Calculated properties

Within DFT-LDA, perovskite BaTiO3 with 4 Zr for Ti in 8 formula units (one quasi-random cell, stress-free, space group Cc, pseudocubic axes a ≤ b ≤ c) (remark: not checked against measurements; the cell is polar, so this may be a frozen ferroelectric's response; includes local shifts around the defects) is found to have an ionic polarization P_ion (nominal charges) of 11.9 μC/cm². Within DFT (PBEsol), perovskite-structured SrTiO3 ((001) film at -2% biaxial strain, space group I4cm, pseudocubic axes a ≤ b) (remark: not checked against measurements; the cell is polar, so this may be a frozen ferroelectric's response; omits the quantum motion that keeps real SrTiO3 non-polar) is found to have an ionic polarization P_ion (nominal charges) of 16.3 μC/cm². Within r2SCAN+rVV10, Ba-site-substituted BaTiO3 in the perovskite structure (1 Ca per 8 f.u.) (stress-free, space group R3m, pseudocubic axes a ≤ b ≤ c) (remark: not checked against measurements; functionals give different space groups; the cell is polar, so this may be a frozen ferroelectric's response; includes local shifts around the defects) is found to have an ionic polarization P_ion (nominal charges) of 24.4 μC/cm². Within DFT-LDA, rutile TiO2 ((110) film strained 25% of the way to the lattice of IrO2, space group P42/mnm, the ideal rutile cell's axes a ≤ b) (remark: not checked against measurements; functionals disagree on whether it's polar; undoped rutile TiO2 comes out much too soft) is found to have an ionic polarization P_ion (nominal charges) of 0.0 μC/cm². Ruddlesden-Popper Ba3Ti2O7 ((001) film at 0% biaxial strain, space group Fmm2, the ideal Ruddlesden-Popper cell's axes a ≤ b) was studied in r2SCAN+rVV10 (remark: not checked against measurements; functionals disagree on how polar it is; the cell is polar, so this may be a frozen ferroelectric's response), where its ionic polarization P_ion (nominal charges) equals 13.1 μC/cm². Within r2SCAN+rVV10, TiO2 in the rutile structure with Sn occupying 2 of the Ti sites in 8 formula units (one quasi-random cell, stress-free, space group P1, the ideal rutile cell's axes a ≤ b) (remark: not checked against measurements; functionals disagree on how polar it is; the cell is polar, so this may be a frozen ferroelectric's response; undoped rutile TiO2 comes out much too soft; includes local shifts around the defects) is found to have an ionic polarization P_ion (nominal charges) of 6.9 μC/cm². rutile-phase TiO2 containing 2 Sc in place of Ti and 1 vacant O site per 8 formula units (lowest arrangement found, (110) film at +2% biaxial strain, space group Cm, the ideal rutile cell's axes a ≤ b) was studied in DFT (PBEsol) (remark: not checked against measurements; functionals disagree on whether it's polar; for one orientation of the dopants; the cell is polar, so this may be a frozen ferroelectric's response; undoped rutile TiO2 comes out much too soft; includes local shifts around the defects), where its ionic polarization P_ion (nominal charges) equals 5.4 μC/cm². perovskite-structured SrTiO3 ((111) film clamped to the lattice of SrMoO3, space group Cc, pseudocubic axes a ≤ b ≤ c) was studied in DFT (PBEsol) (remark: not checked against measurements; functionals give different space groups; the cell is polar, so this may be a frozen ferroelectric's response; omits the quantum motion that keeps real SrTiO3 non-polar), where its ionic polarization P_ion (nominal charges) equals 19.9 μC/cm². anatase TiO2 co-doped with 1 Ga on Ti and 1 Cl on O sites per 16 formula units (lowest arrangement found, stress-free, space group P1, the ideal anatase cell's axes a ≤ b) was studied in DFT (PBEsol) (remark: not checked against measurements; the cell is polar, so this may be a frozen ferroelectric's response; includes local shifts around the defects), where its ionic polarization P_ion (nominal charges) equals 4.1 μC/cm². Within DFT-LDA, perovskite-structured BaTiO3 ((001) film clamped to the lattice of SrMoO3, space group Cm, pseudocubic axes a ≤ b) (remark: not checked against measurements; the cell is polar, so this may be a frozen ferroelectric's response) is found to have an ionic polarization P_ion (nominal charges) of 17.2 μC/cm². Ti-site-substituted SrTiO3 in the perovskite structure (1 Hf per 4 f.u.) ((111) film clamped to the lattice of SrRuO3, space group P1, pseudocubic axes a ≤ b ≤ c) was studied in DFT-LDA (remark: not checked against measurements; for one orientation of the dopants; the cell is polar, so this may be a frozen ferroelectric's response; omits the quantum motion that keeps real SrTiO3 non-polar; includes local shifts around the defects), where its ionic polarization P_ion (nominal charges) equals 6.8 μC/cm². Within DFT (PBEsol), rutile-phase TiO2 containing 2 In in place of Ti and 1 vacant O site per 12 formula units (lowest arrangement found, stress-free, space group Pm, the ideal rutile cell's axes a ≤ b) (remark: not checked against measurements; the rutile cell can't hold a distortion that may lower it; the cell is polar, so this may be a frozen ferroelectric's response; undoped rutile TiO2 comes out much too soft; includes local shifts around the defects) is found to have an ionic polarization P_ion (nominal charges) of 8.8 μC/cm². a (111) superlattice of perovskite SrTiO3 and LaScO3 (2 and 2 cation planes in turn, stress-free, space group P1, pseudocubic axes a ≤ b ≤ c) was studied in DFT-LDA (remark: not checked against measurements; the cell is polar, so this may be a frozen ferroelectric's response; omits the quantum motion that keeps real SrTiO3 non-polar), where its ionic polarization P_ion (nominal charges) equals 4.7 μC/cm². Within DFT (PBEsol), (Y, Cl) co-doped rutile TiO2 with 1 Y replacing Ti and 1 Cl replacing O in 8 formula units (lowest arrangement found, stress-free, space group Cm, the ideal rutile cell's axes a ≤ b) (remark: not checked against measurements; the cell is polar, so this may be a frozen ferroelectric's response; undoped rutile TiO2 comes out much too soft; includes local shifts around the defects) is found to have an ionic polarization P_ion (nominal charges) of 18.8 μC/cm². yttrium-doped TiO2 anatase with interstitial hydrogen (1 Y in place of Ti and 1 H_int in 8 formula units) (lowest arrangement found, stress-free, space group P1, the ideal anatase cell's axes a ≤ b) was studied in DFT (PBEsol) (remark: not checked against measurements; the cell is polar, so this may be a frozen ferroelectric's response; includes local shifts around the defects), where its ionic polarization P_ion (nominal charges) equals 5.7 μC/cm². rutile-phase TiO2 containing 2 Al in place of Ti and 1 vacant O site per 16 formula units (lowest arrangement found, (110) film at +1% biaxial strain, space group Cm, the ideal rutile cell's axes a ≤ b) was studied in r2SCAN+rVV10 (remark: not checked against measurements; the rutile cell can't hold a distortion that may lower it; for one orientation of the dopants; the cell is polar, so this may be a frozen ferroelectric's response; undoped rutile TiO2 comes out much too soft; includes local shifts around the defects), where its ionic polarization P_ion (nominal charges) equals 10.6 μC/cm². Within DFT-LDA, anatase TiO2 co-doped with 1 Al on Ti and 1 Cl on O sites per 8 formula units (lowest arrangement found, stress-free, space group P1, the ideal anatase cell's axes a ≤ b) (remark: not checked against measurements; the cell is polar, so this may be a frozen ferroelectric's response; includes local shifts around the defects) is found to have an ionic polarization P_ion (nominal charges) of 7.4 μC/cm². Within DFT-LDA, anatase TiO2 with 1 Be for Ti and 2 Ta for Ti in 8 formula units (lowest arrangement found, stress-free, space group P1, the ideal anatase cell's axes a ≤ b) (remark: not checked against measurements; the cell is polar, so this may be a frozen ferroelectric's response; includes local shifts around the defects) is found to have an ionic polarization P_ion (nominal charges) of 9.3 μC/cm². Within r2SCAN+rVV10, a perovskite SrTiO3/LaScO3 (111) superlattice (3 and 1 cation planes in turn, stress-free, space group P1, pseudocubic axes a ≤ b ≤ c) (remark: not checked against measurements; the cell is polar, so this may be a frozen ferroelectric's response; its symmetry isn't settled; omits the quantum motion that keeps real SrTiO3 non-polar) is found to have an ionic polarization P_ion (nominal charges) of 8.8 μC/cm². Within DFT-LDA, TiO2 in the rutile structure with Si occupying 2 of the Ti sites in 8 formula units (one quasi-random cell, stress-free, space group Cm, the ideal rutile cell's axes a ≤ b) (remark: not checked against measurements; the cell is polar, so this may be a frozen ferroelectric's response; its symmetry isn't settled; undoped rutile TiO2 comes out much too soft; includes local shifts around the defects) is found to have an ionic polarization P_ion (nominal charges) of 3.7 μC/cm². (P, N) co-doped rutile TiO2 with 2 P replacing Ti and 2 N replacing O in 8 formula units (lowest arrangement found, stress-free, space group C2, the ideal rutile cell's axes a ≤ b) was studied in DFT-LDA (remark: not checked against measurements; the rutile cell is partly reconstructed; the cell is polar, so this may be a frozen ferroelectric's response; undoped rutile TiO2 comes out much too soft; includes local shifts around the defects), where its ionic polarization P_ion (nominal charges) equals 56.8 μC/cm². dysprosium- and tantalum-doped TiO2 anatase (1 Dy and 1 Ta in place of titanium in 8 formula units) (lowest arrangement found, stress-free, space group Cm, the ideal anatase cell's axes a ≤ b) was studied in DFT-LDA (remark: not checked against measurements; functionals disagree on whether it's polar; the cell is polar, so this may be a frozen ferroelectric's response; includes local shifts around the defects), where its ionic polarization P_ion (nominal charges) equals 4.9 μC/cm². Within DFT (PBEsol), anatase TiO2 with 1 Gd for Ti and 1 F for O in 8 formula units (lowest arrangement found, stress-free, space group Cm, the ideal anatase cell's axes a ≤ b) (remark: not checked against measurements; the cell is polar, so this may be a frozen ferroelectric's response; includes local shifts around the defects) is found to have an ionic polarization P_ion (nominal charges) of 5.6 μC/cm². Within r2SCAN+rVV10, TiO2:Er,Ta (rutile, 1 Er_Ti + 1 Ta_Ti in 8 f.u.) (lowest arrangement found, stress-free, space group Cm, the ideal rutile cell's axes a ≤ b) (remark: not checked against measurements; the cell is polar, so this may be a frozen ferroelectric's response; undoped rutile TiO2 comes out much too soft; includes local shifts around the defects) is found to have an ionic polarization P_ion (nominal charges) of 3.5 μC/cm². SrTiO3 perovskite (2 Y_Sr + 1 Sr vacancy per 4 f.u.) (lowest arrangement found, stress-free, space group Pm, pseudocubic axes a ≤ b ≤ c) was studied in DFT-LDA (remark: not checked against measurements; the cell is polar, so this may be a frozen ferroelectric's response; omits the quantum motion that keeps real SrTiO3 non-polar; includes local shifts around the defects), where its ionic polarization P_ion (nominal charges) equals 30.1 μC/cm². Within DFT-LDA, perovskite SrTiO3 with 2 La for Sr and 2 Ga for Ti in 8 formula units (one quasi-random cell, stress-free, space group Amm2, pseudocubic axes a ≤ b ≤ c) (remark: not checked against measurements; functionals disagree on whether it's polar; the cell is polar, so this may be a frozen ferroelectric's response; omits the quantum motion that keeps real SrTiO3 non-polar; includes local shifts around the defects) is found to have an ionic polarization P_ion (nominal charges) of 2.4 μC/cm². perovskite-structured BaTiO3 ((001) film at +1% biaxial strain, space group Amm2, pseudocubic axes a ≤ b) was studied in DFT (PBEsol) (remark: not checked against measurements; the cell is polar, so this may be a frozen ferroelectric's response), where its ionic polarization P_ion (nominal charges) equals 24.4 μC/cm². anatase TiO2 with 3 Sc for Ti and 1 interstitial Sc in 12 formula units (lowest arrangement found, stress-free, space group P1, the ideal anatase cell's axes a ≤ b) was studied in DFT (PBEsol) (remark: not checked against measurements; the cell is polar, so this may be a frozen ferroelectric's response; includes local shifts around the defects), where its ionic polarization P_ion (nominal charges) equals 6.6 μC/cm². TiO2 in the rutile structure with Ce occupying 2 of the Ti sites in 8 formula units (one quasi-random cell, stress-free, space group P1, the ideal rutile cell's axes a ≤ b) was studied in DFT-LDA (remark: not checked against measurements; the rutile cell is partly reconstructed; the cell is polar, so this may be a frozen ferroelectric's response; undoped rutile TiO2 comes out much too soft; includes local shifts around the defects), where its ionic polarization P_ion (nominal charges) equals 11.8 μC/cm². rutile TiO2 ((100) film at +1% biaxial strain, space group Pnn2, the ideal rutile cell's axes) was studied in DFT (PBEsol) (remark: not checked against measurements; functionals disagree on whether it's polar; the cell is polar, so this may be a frozen ferroelectric's response; undoped rutile TiO2 comes out much too soft), where its ionic polarization P_ion (nominal charges) equals 14.6 μC/cm². Within DFT (PBEsol), Ti-site-substituted SrTiO3 in the perovskite structure (1 Hf per 4 f.u.) ((001) film at +2% biaxial strain, space group P1, pseudocubic axes a ≤ b) (remark: not checked against measurements; for one orientation of the dopants; the cell is polar, so this may be a frozen ferroelectric's response; omits the quantum motion that keeps real SrTiO3 non-polar; includes local shifts around the defects) is found to have an ionic polarization P_ion (nominal charges) of 22.6 μC/cm². Within r2SCAN+rVV10, rutile-phase TiO2 containing 2 Sc in place of Ti and 1 vacant O site per 16 formula units (lowest arrangement found, stress-free, space group P1, the ideal rutile cell's axes a ≤ b) (remark: not checked against measurements; the rutile cell can't hold a distortion that may lower it; the cell is polar, so this may be a frozen ferroelectric's response; undoped rutile TiO2 comes out much too soft; includes local shifts around the defects) is found to have an ionic polarization P_ion (nominal charges) of 8.1 μC/cm².